amorphous InGaZnO_x (In/Ga/Zn molar ratio 1/1/4), O atom (bonded to 1 Ga and 2 Zn; 3.40 Å from the defect) at interstitial H (charge +1; as a hydroxyl; nearest metals Zn at 2.4 Å, Zn at 2.5 Å, Zn at 2.5 Å, Zn at 2.7 Å and In at 3.2 Å)
functional: r²SCAN
remark: not checked against measurements; a learned potential made the glass; without the cell's charged background, about 0.2 eV higher per unit of positive charge; with the core hole its sign may differ
ΔE_B(O 1s, initial state) with respect to the pristine-film O average: 0.09 eV
initial-state O 1s core-level binding energy shift relative to the same atom in the defect-free structure: 0.04 eV

amorphous InGaZnO₄ surface with 6.9 OH groups per nm², band of the bend of OH bonded to Si (one mode per cell) at the reacting site after the step O-SiH2(NEt2)* + H2O → O-SiH2(OH)* + HNEt2 (earlier: SiH2(NEt2)2 binds at O-H and loses NEt2 as HNEt2), 1.2 nm² per periodic cell
functional: r2SCAN+rVV10
remark: not checked against measurements; one small patch, and a learned potential made the glass; the product may have lower forms
integrated IR absorption intensity per cell, polarised along the surface normal: 4.5 km/mol